Simulation summary

Q: What does PBEsol+DMFT give for CrPdFeNi₃ [R3m] (remark: not the ground state)?
A: The computed Eg is 0.00 eV.

Experimentally, TaGe1.5Si0.5 (alloy) has a band gap of 0 eV (metallic, no gap).
Q: What does HSE06 hybrid DFT give for Ta₂SiGe₃ [P3m1]?
A: The computed Eg is 0.00 eV.